Computed values

1. a-InGaZnO4 (low density, 5.53 g/cc), O atom (bonded to 2 In, 1 Ga and 1 Zn; 3.60 Å from the defect) at interstitial H (charge +1; as a hydroxyl; nearest metals Zn at 2.3 Å, Zn at 2.4 Å, In at 2.5 Å, Ga at 2.7 Å and Ga at 3.4 Å): HSE06 on r²SCAN geometries (remark: such values missed their lab check; a learned potential made the glass; the sign means little, as η is near 1) quadrupole coupling C_Q of ¹⁷O 2.74 MHz